Q: What does r2SCAN+rVV10 give for Co2TaTe2 [Pnma]?
A: The barrier to sliding is 0.95 meV/Å² and the barrier to sliding, at the harder gap if there are two is 0.95 meV/Å².

Q: What does r2SCAN+rVV10 give for the (110) surface of NdTa2O6F [Imma] (remark: 4f levels left out)?
A: The semilocal electron affinity is 3.38 eV and the semilocal ionisation energy is 7.08 eV.

Task: estimate the RPBE result for the (01-1) Ag4Co3ReTe16 surface [P-1, triclinic] (slab: large).
Answer: adsorption energy of H by RPBE -0.12 eV, adsorption energy of Cl by RPBE -0.49 eV and adsorption energy of H less that of Cl by RPBE 0.37 eV

Q: What does the study of doping limits (r2SCAN, against HSE06's band edges) give for Na4Li11Sr8CuSi8O32 [I-4, tetragonal]?
A: The p-type doping limit above the valence-band top is -0.97 eV and the n-type doping limit below the conduction-band bottom is 3.50 eV.

Q: What does DFT-r2SCAN give for MnNiRh2Ga2 [Immm, orthorhombic]?
A: The net moment is 0.83 μB/atom.

Task: estimate the DFT-r2SCAN result for the (10-11) tungsten diboride surface [R-3m, rhombohedral].
Answer: work function 4.58 eV

Q: What does DFT-r2SCAN give for lutetium oxide fluoride [R-3m, rhombohedral]?
A: The density is 9.39 g/cm³, the energy above competing phases is 18 meV/atom and the cohesive energy is 6.81 eV/atom.

Q: What does r2SCAN+U give for LiMg7V15AsO32 [P1]?
A: The energy of formation is -2.60 eV/atom.

Q: What does DFT-r2SCAN give for La3Bi5Sc7IrO24 [P1, triclinic]?
A: The bulk modulus is 155 GPa.

Q: What does r2SCAN+U+rVV10 give for the (100) surface of Sr3CuO2(O2)2 [P21/c]?
A: The surface energy is 0.61 J/m2.

Q: What does DFT-r2SCAN give for Na7EuBe8GeO4(AsO4)7 [C2, monoclinic]?
A: The density is 3.61 g/cm³, the energy above competing phases is 20 meV/atom and the cohesive energy is 4.91 eV/atom.

Q: What does DFT-r2SCAN give for the (114) Cu2CdGe4S10 surface [I-42d, tetragonal] (remark: may be polar)?
A: The surface energy is 0.56 J/m2.

Q: What does DFT-r2SCAN give for Ag2ZrO3 [C2/m, monoclinic]?
A: The volume is 15.2 Å³/atom.

Q: What does DFT-HSE06 give for B4As3P [I-42m, tetragonal]?
A: The computed least direct gap is 2.03 eV and the computed band gap with spin-orbit coupling is 1.77 eV.

Q: What does r2SCAN+rVV10 give for Ag3Al5S9 [Cc, monoclinic]?
A: The energy of formation is -0.94 eV/atom.

Q: What does DFT-r2SCAN give for the (011) MnNiSn surface [Cmcm, orthorhombic]?
A: The work function is 4.30 eV.

Task: estimate the RPBE result for the (001) Cu8As15TeO48 surface [C2, monoclinic] (slab: large) (remark: relaxed again to a volume 11% larger than its try's).
Answer: adsorption energy of H2O by RPBE -0.73 eV

Q: What does DFT-r2SCAN give for TaNi [P4/nmm]?
A: The volume is 14.2 Å³/atom.

Q: What does DFT-HSE06 give for Mg8Si7PoF48 [P-1]?
A: The computed band gap is 7.42 eV.

Q: What does DFT-HSE06 give for TaSbO5 [P21/c, monoclinic]?
A: The energy of formation is -2.09 eV/atom.

Q: What does r2SCAN+rVV10 give for the (110) gallium(III) arsenate surface [C2221, orthorhombic] (remark: about 0.4 eV more on a face of like energy)?
A: The semilocal ionisation energy is 9.09 eV and the semilocal electron affinity is 5.01 eV.

Q: What does DFT-r2SCAN give for the (100) Hf6Zn6N surface [Fd-3m, cubic]?
A: The work function is 4.25 eV.

Task: estimate the DFT-r2SCAN result for Ni10Pt9H2 [R-3m, rhombohedral].
Answer: energy of formation -0.08 eV/atom

Task: estimate the DFT-HSE06 result for RbMgP [P4/nmm, tetragonal].
Answer: computed least direct gap 2.35 eV, computed band gap with spin-orbit coupling 2.26 eV, density 2.91 g/cm³ and energy above competing phases -103 meV/atom